Calculated properties

crystal & symmetry & case & method & remark & result \\
\hline
B2 MnNi & No. 221 & -4.5% uniaxial strain along [111] & MEAM (force field) & - & energy relative to the unstrained cell 19.02 meV/atom; uniaxial stress, positive in tension -11.99 GPa \\
AgAl$_{8}$CuNi$_{2}$Pt$_{4}$ & No. 44 & +3% biaxial strain in the (001) plane & PBE & doubtful & energy relative to the unstrained cell 9.566 meV/atom \\
double perovskite Ca$_{2}$O$_{6}$SiTi & - & +1.5% biaxial strain in the (001) plane & PBEsol & - & energy relative to the unstrained cell 5.555 meV/atom; mean in-plane stress, positive in tension 5.740 GPa \\
Ge$_{2}$PbSn & No. 115 & -0.5% biaxial strain in the (110) plane & MACE-MPA-0 (machine-learned potential) & - & energy relative to the unstrained cell 0.198 meV/atom; mean in-plane stress, positive in tension -0.211 GPa \\
ordered Ta$_{0.5}$Nb$_{0.5}$Sb & No. 44 & -0.8% biaxial strain in the (100) plane & PBEsol & - & energy relative to the unstrained cell 1.246 meV/atom; mean in-plane stress, positive in tension -1.041 GPa \\
K$_{2}$O$_{3}$PbSn & No. 5 & +1% biaxial strain in the (001) plane & LAK & doubtful: it includes the strain energy of another functional's geometry & energy relative to the unstrained cell -1.220 meV/atom \\
ordered CsCl$_{0.5}$Br$_{0.5}$ & No. 99 & -1.5% biaxial strain in the (001) plane, other dimensions held & PBE & - & energy relative to the unstrained cell 2.594 meV/atom; mean in-plane stress, positive in tension -0.563 GPa \\
Zr2WTiSi4 & Pm & -2.4% uniaxial strain along [100], other dimensions held & SevenNet-l3i5 (machine-learned potential) & - & energy relative to the unstrained cell 8.774 meV/atom; uniaxial stress, positive in tension -7.575 GPa \\